{"formula": "A-La₂O₃", "case": "Sb atom occupying a La lattice site (SbLa), charge -2, on the O site with 4 La at 2.37 to 2.45 Å", "xc": "DFT-r2SCAN", "Bader charge of La (one atom 4.2 Å from the defect's centre) [e]": 2.06, "Bader charge of La (one atom 4.4 Å from the defect's centre) [e]": 2.08, "Bader charge of O (one atom 4.7 Å from the defect's centre) [e]": -1.41, "Bader charge of La (one atom 5.3 Å from the defect's centre) [e]": 2.07, "Bader charge of La (one atom 5.5 Å from the defect's centre) [e]": 2.07}
{"formula": "an extra La atom in organosilicate glass (SiCOH) with one methyl group to three Si", "case": "charge +2, mean over cells' lowest sites", "xc": "DFT-r2SCAN", "remark": "the glass is a bond-switching model", "Bader charge of La [e]": 2.08, "net spin moment [μB]": 1}
{"formula": "an extra La atom in hydrogenated amorphous silicon nitride (SiN:H) with 20% H", "case": "charge +2, mean over cells' lowest sites", "xc": "DFT-r2SCAN", "remark": "the glass is a bond-switching model; charge or spin leaves the guest in some cells; the guest binds to a flaw of the glass in some cells", "Bader charge of La [e]": 1.95, "net spin moment [μB]": 1}
{"formula": "an extra La atom in amorphous silicon oxycarbide with 9% C and no H", "case": "charge 0, mean over cells' lowest sites", "xc": "DFT-r2SCAN", "remark": "the glass is a bond-switching model", "Bader charge of La [e]": 1.87, "net spin moment [μB]": 1}
{"formula": "interstitially incorporated La in amorphous Ga₂O₃", "case": "charge +1, mean over cells' lowest sites", "xc": "DFT-r2SCAN", "remark": "a learned potential made the glass", "Bader charge of La [e]": 2.21, "net spin moment [μB]": 0}
{"formula": "Cu", "sg": "No. 225", "case": "(111) cleavage through a layer of substitutional La on Cu sites, 4.52 La per nm² or 1 per 4 primitive cells of the plane, neutral cell, cut between atomic planes 2.06 Å apart, with La on the relaxed surface after cleaving", "xc": "DFT-r2SCAN", "Bader charge of La [e]": 1.30, "shortest La-Cu distance [Å]": 2.897, "height of La above the outermost host atom [Å]": 1.42}
{"formula": "an extra La atom in amorphous SiOCN with 11% H", "case": "charge +2, mean over cells' lowest sites", "xc": "DFT-r2SCAN", "remark": "the glass is a bond-switching model; charge or spin leaves the guest in some cells", "Bader charge of La [e]": 1.92, "net spin moment [μB]": 1}
{"formula": "WSi₂", "sg": "No. 139", "case": "La atom occupying a W lattice site (LaW)", "xc": "DFT-r2SCAN", "Bader charge of La [e]": 0.82, "magnetic moment of La [μB]": 0.0, "relaxation volume [Å³]": 22.1, "shortest La-Si distance [Å]": 2.74, "shortest La-W distance [Å]": 3.26}
{"formula": "Al", "sg": "No. 225", "case": "substitutional La solute on the Al site at a coherent (111) twin boundary", "xc": "r²SCAN (VASP)", "Bader charge of La (on the site nearest the fault plane) [e]": 0.5, "shortest La-Al distance (on the site nearest the fault plane) [Å]": 2.976, "displacement of La off its site (on the site nearest the fault plane) [Å]": 0.00, "Bader charge of La (far from the fault) [e]": 0.5, "shortest La-Al distance (far from the fault) [Å]": 2.969, "displacement of La off its site (far from the fault) [Å]": 0.00}
{"formula": "interstitially incorporated La in amorphous Al₂O₃", "case": "charge +3, mean over cells", "xc": "DFT-r2SCAN", "remark": "a learned potential made the glass", "Bader charge of La (at the transition state of migration) [e]": 2.12, "net spin moment (at the transition state of migration) [μB]": 0, "distance from La to its nearest atom (at the transition state of migration) [Å]": 2.20, "strain energy of the glass (at the transition state of migration) [eV]": 8.33}
{"formula": "interstitial La atom in organosilicate glass (SiCOH) with 25% CH₂ bridges", "case": "charge +1, mean over cells", "xc": "DFT-r2SCAN", "remark": "the glass is a bond-switching model; a saddle is unconfirmed", "Bader charge of La (at the transition state of migration) [e]": 1.82, "net spin moment (at the transition state of migration) [μB]": 0, "distance from La to its nearest atom (at the transition state of migration) [Å]": 2.30, "strain energy of the glass (at the transition state of migration) [eV]": 5.63}
{"formula": "one additional La atom in an sp²-bonded amorphous BN network", "case": "charge +3, mean over cells' lowest sites", "xc": "DFT-r2SCAN", "remark": "the glass is a bond-switching model", "Bader charge of La [e]": 2.11, "net spin moment [μB]": 0}
{"formula": "TiSi₂", "sg": "No. 70", "case": "vacancy-assisted La migration, on Si's site, paired with a vacancy of Si, axes a < b < c", "xc": "DFT-r2SCAN", "Bader charge of La (in the lowest state) [e]": 0.73, "magnetic moment of La (in the lowest state) [μB]": 0.0, "relaxation volume (in the lowest state) [Å³]": 13.2, "shortest La-Ti distance (in the lowest state) [Å]": 2.56, "shortest La-Si distance (in the lowest state) [Å]": 2.82}
{"formula": "an extra La atom in amorphous WN", "case": "relaxed from the largest voids, mean over sites", "xc": "DFT-r2SCAN", "remark": "a learned potential made the glass", "Bader charge of La (at the easiest hop's saddle) [e]": 1.68, "Bader volume of La (at the easiest hop's saddle) [Å³]": 18.5, "magnetic moment of La (at the easiest hop's saddle) [μB]": 0.0, "distance from La to its nearest atom (at the easiest hop's saddle) [Å]": 2.32}
{"formula": "an extra La atom in amorphous AlN", "case": "charge +3, mean over cells' lowest sites", "xc": "DFT-r2SCAN", "remark": "a learned potential made the glass", "Bader charge of La [e]": 1.93, "net spin moment [μB]": 0}